{"formula": "SnGa2O4", "sg": "Ama2", "case": "Cl substituting for O (site 1 of 3), 1 in 24", "xc": "r²SCAN", "substitutional energy [eV]": 3.68}
{"formula": "rhombohedral Cd2 Mg1 Se5 Zn2(11-20) surface", "sg": "R3m, rhombohedral", "case": "d_slab = 6.2 Å", "xc": "HSE", "calculated band gap [eV]": 2.70}